First-principles data

We ran ωB97M-V/SMD//B3LYP-D4 with no outer waters on aqueous [Ru(C2H8N2)3]³⁺ (octahedral, doublet, ligand bound by 6 amine N; ligand, in any protonation state: ethylenediamine) and found that its q_IAO(Ru) is 1.17 e, its mean intrinsic atomic orbital charge per ethylenediamine ligand is 0.61 e, its partial charge on the most positive H atom from intrinsic atomic orbital analysis is 0.347 e and its atomic spin population of ruthenium is 1.03. We ran ωB97M-V/SMD//B3LYP-D4 with no outer waters on [Ru(C₃H₂O₄)(OH)(H₂O)₄]- in aqueous media (octahedral, singlet, ligand bound by 1 carboxyl O; ligand, in any protonation state: malonate) and found that its q_IAO(Ru) is 0.87 e, its IAO charge on the malonate ligand is -1.57 e, its mean IAO fragment charge per aquo ligand is 0.09 e, its IAO charge on the hydroxide ligand is -0.67 e and its partial charge on the most positive H atom from intrinsic atomic orbital analysis is 0.429 e.